First-principles data

At the DFT (PBEsol) level, rhombohedral MgTi4O8 (R-3m, #166) (+1.5% biaxial strain in the (0001) plane) shows a (0001) out-of-plane strain of -1.100 %. According to DFT (PBE), rhombohedral BiFe2AlO6 (R3, #146) (-1.5% biaxial strain in the (0001) plane) has a (0001) out-of-plane strain of 1.621 %. According to rev-vdW-DF2, hexagonal MoTaTe4 (P-6m2, #187) (-2% biaxial strain in the (0001) plane) has a (0001) out-of-plane strain of 1.238 %. At the DFT (PBEsol) level, rhombohedral LaSb5O12 (R-3m, #166) (+1% biaxial strain in the (0001) plane) shows a (0001) out-of-plane strain of -0.649 %.